First-principles data

When GaNb48Si15 (No. 1) is calculated with r²SCAN, the density is 7.53 g/cm³, the energy above competing phases is 17 meV/atom, the cohesive energy is 6.43 eV/atom and the states at Fermi level is 0.60 per eV per atom. When Gd4SiTe3 (No. 139) is calculated with r²SCAN, the magnetic moment is 0.00 μB per atom. When Mg4HfN4 (Cmcm) is calculated with r²SCAN, the volume is 12.9 Å³ per atom. We ran r²SCAN on the (100) surface of antiperovskite Mn3CuN (Pm-3m) and found that its surface energy is 1.56 J/m². We ran r2SCAN+rVV10 on MoHoB4 (No. 55) and found that its elongation of the equilibrium shape is 1.031, its flatness of the equilibrium shape is 1.03, its share of the equilibrium shape on its main form of face is 34 %, its mean surface energy of the equilibrium shape is 2.93 J/m², its formation energy of a 5 nm particle is -0.472 eV per atom and its sphericity of the equilibrium shape is 0.94. When MnVB3 (No. 63) is calculated with r²SCAN, the theoretical band gap is 0.00 eV. We ran r2SCAN+rVV10 on ReMo7S16 (No. 38) and found that its magnetic moment is 0.00 μB per atom. We ran HSE06 on AgGaTeS (Cc) and found that its theoretical least direct gap is 1.63 eV and its theoretical band gap with spin-orbit coupling is 1.56 eV. When IrBiO4 (No. 14) is calculated with r²SCAN, the formation energy is -1.02 eV per atom. We ran r²SCAN on L12 TaRh3 (Pm-3m) and found that its formation energy is -0.65 eV per atom. We ran RPBE on the (203) surface of AgBi6S9 (C2/m) (remark: relaxed again to a volume 11% larger than its try's) and found that its adsorption energy of O by RPBE is 0.37 eV, its adsorption energy of CO by RPBE is -0.05 eV and its adsorption energy of O less that of CO by RPBE is 0.41 eV. When fluorite-type ytterbium(II) fluoride (spin polarization neglected) is calculated with PBE0, the volume is 14.8 Å³ per atom. When LaB6 (Pm-3m) is calculated with r2SCAN+rVV10, the shear modulus is 141 GPa and the Young's modulus is 337 GPa. As measured, LaB6 (Pm-3m) has a Young's modulus of 479 GPa (CaB6 type). When Zn5Cu2Ni (No. 139) is calculated with r2SCAN+rVV10, the density is 8.62 g/cm³, the energy above competing phases is 27 meV/atom, the cohesive energy is 2.84 eV/atom and the states at Fermi level is 0.30 per eV per atom. We ran r²SCAN on GaLi2BO4 (No. 82) and found that its magnetic moment is 0.00 μB per atom. When Ga2NiGd (No. 63) is calculated with r²SCAN, the formation energy is -0.65 eV per atom. When Ru2MgSb (No. 225) is calculated with GGA-PBEsol, the bulk modulus is 189 GPa. We ran r²SCAN on TlCu2S2 (I4/mmm) and found that its density is 6.83 g/cm³, its energy above competing phases is -12 meV/atom, its cohesive energy is 3.51 eV/atom and its states at Fermi level is 0.51 per eV per atom. When HoGa2 (P6/mmm) is calculated with r²SCAN, the shear modulus is 64 GPa and the Young's modulus is 152 GPa. We ran r²SCAN on AgGe2Te3 (C2/m) and found that its volume is 30.8 Å³ per atom. We ran band alignment in G0W0 (on r2SCAN's bands) on a MoHoO4Br(001) slab (No. 12) (remark: 4f levels left out) and found that its ionisation energy by G0W0 is 8.68 eV. We ran r²SCAN on Zr2PSe2 (R-3m) and found that its volume is 23.1 Å³ per atom. We ran HSE06 with spin-orbit coupling on In2MgN2 (No. 166) and found that its theoretical band gap is 1.06 eV. When a neutral Se vacancy defect (VSe) in Ta2Te2Se (No. 12) is calculated with r2SCAN+rVV10, the change of the net moment by a vacancy is 0.00 μB. When Ni6MgSi4 (No. 187) is calculated with r²SCAN, the shear modulus is 56 GPa and the Young's modulus is 151 GPa. When Ga8Gd7LaO24 (No. 8) is calculated with r²SCAN (remark: the magnetic order is undecided), the magnetic moment is 0.17 μB per atom. When the (114) surface of MnPt2 (I41/amd) is calculated with r²SCAN, the surface energy is 1.93 J/m². When Mn5SiB2 (No. 140) is calculated with r²SCAN, the bulk modulus is 164 GPa. We ran r2SCANh on Sr3Zr4GeAs8O32 (No. 8) and found that its formation energy is -2.26 eV per atom. When PdZn15O16 (No. 1) is calculated with r²SCAN (remark: the magnetic order is undecided), the magnetic moment is 0.06 μB per atom. When Fe2Ga3 (P-3m1) is calculated with r²SCAN, the energy of the cheapest swap of two unlike atoms is 0.94 eV. We ran optB86b-vdW on GeSi2As3 (No. 12) and found that its density is 4.27 g/cm³ and its energy above competing phases is 9 meV/atom.